Simulation summary

Q: What does r²SCAN give for Fe$_2$MoGe$_3$ (Pmc2$_1$, orthorhombic)?
A: The atomic volume is 15 Å^3/atom.

Task: estimate the r²SCAN result for PbPtPd$_2$ (P4/mmm, tetragonal).
Answer: atomic volume 17 Å^3/atom

Q: What does r2SCAN+U+rVV10 give for VTl$_2$I$_2$Br$_4$ (Immm, orthorhombic)?
A: The atomic volume is 32 Å^3/atom.

Task: estimate the r²SCAN result for HfMgY$_2$N (P4/mmm, tetragonal).
Answer: atomic volume 21 Å^3/atom

Task: estimate the r²SCAN result for SnIrCe (P$\bar{6}$2m, hexagonal).
Answer: atomic volume 22 Å^3/atom

Task: estimate the r²SCAN result for K$_2$ZrSi$_3$O$_9$·H$_2$O (P2$_1$2$_1$2$_1$, orthorhombic).
Answer: atomic volume 14 Å^3/atom

Q: What does r2SCAN+rVV10 give for Ba₃ThTe₇ (Imm2)?
A: The atomic volume is 38 Å^3/atom.

Q: What does r²SCAN give for ZrCe$_2$Se$_5$ (Pnma, orthorhombic)?
A: The atomic volume is 25 Å^3/atom.

Task: estimate the r2SCAN+rVV10 result for Pb$_2$TlCsBr$_6$ (R3, rhombohedral).
Answer: atomic volume 39 Å^3/atom

Q: What does r2SCAN+U give for Pd$_3$NiAg$_3$O$_8$ (C2/m, monoclinic)?
A: The atomic volume is 12 Å^3/atom.

Q: What does r²SCAN give for Ga$_3$Zn$_8$La$_3$ (C2/m, monoclinic)?
A: The atomic volume is 20 Å^3/atom.

Task: estimate the r²SCAN result for AcMg$_3$K$_2$F$_{12}$ (R$\bar{3}$m, rhombohedral).
Answer: atomic volume 14 Å^3/atom

Task: estimate the r2SCAN+rVV10 result for RuMgLa$_2$ (Cmcm, orthorhombic).
Answer: atomic volume 29 Å^3/atom

Task: estimate the r2SCAN+U result for CaFeSi4O10 (P4/ncc).
Answer: atomic volume 13 Å^3/atom

Q: What does r²SCAN give for ordered Ta$_{0.5}$Nb$_{0.5}$Ni$_7$ (P4/mmm, tetragonal)?
A: The atomic volume is 11 Å^3/atom.

Task: estimate the r²SCAN result for GaRhNiTa (I$\bar{4}$m2, tetragonal).
Answer: atomic volume 14 Å^3/atom

Task: estimate the r²SCAN result for Ga$_2$Ni$_{15}$Y$_2$ (R$\bar{3}$m, rhombohedral).
Answer: atomic volume 13 Å^3/atom

Q: What does r²SCAN give for Th$_4$P$_3$N$_2$ (C2/m, monoclinic)?
A: The atomic volume is 22 Å^3/atom.

Task: estimate the r²SCAN result for Zn$_3$Cu$_4$Ti$_2$ (P$\bar{3}$m1, trigonal).
Answer: atomic volume 13 Å^3/atom

Task: estimate the r²SCAN result for Rb₄KPu₃O₁₂ (Im3̄m).
Answer: atomic volume 17 Å^3/atom

Q: What does r²SCAN give for Ni$_{15}$Fe$_4$Mo (P4/mmm, tetragonal)?
A: The atomic volume is 11 Å^3/atom.

Task: estimate the r²SCAN result for BiHf$_4$As$_2$P (P$\bar{6}$m2, hexagonal).
Answer: atomic volume 21 Å^3/atom

Task: estimate the r²SCAN result for LaCa$_6$Sr$_2$ (P$\bar{6}$m2, hexagonal).
Answer: atomic volume 46 Å^3/atom

Q: What does r²SCAN give for FrAmP$_2$O$_8$ (C2/m, monoclinic)?
A: The atomic volume is 18 Å^3/atom.